Computed values

Compound, Space group, Case, Theory, Result
CrSnS3, R-3, -, r²SCAN+rVV10, volume 20.9 Å³ per atom
monoclinic AuO, "C2/m, monoclinic", -, r²SCAN+rVV10, shear modulus 15 GPa; Young's modulus 41 GPa
wurtzite CdS, P63mc, -, HSE06 with spin-orbit coupling, linear coefficient of the conduction edge's spin splitting in HSE06 0.01 eV Å; share of Rashba's pattern in the conduction edge's spins in HSE06 0.00 %; valley splitting of the valence edge in HSE06 0.000 meV; excess of the least direct gap over the band gap with spin-orbit coupling in HSE06 0.00 eV
orthorhombic NbNi4, "Imma, orthorhombic", "(105) slab, slab: large", DFT (r2SCAN), adsorption energy of S by r2SCAN -3.09 eV
orthorhombic TaMo2B2, "Cmmm, orthorhombic", -, DFT (r2SCAN), volume 11.7 Å³ per atom
tetragonal MoBe4, "I4/mmm, tetragonal", -, DFT (r2SCAN), net magnetic moment 0.00 μB per atom
orthorhombic Fe5Ni6Ge, "Immm, orthorhombic", -, DFT (r2SCAN), largest atomic moment 3.03 μB; magnetisation 1.54 T; size of the spin polarisation at Fermi level 42 %; lead of parallel spins over the best other order 45 meV per magnetic atom
tetragonal HfTiN, "P4/nmm, tetragonal", -, DFT (r2SCAN), bulk modulus 197 GPa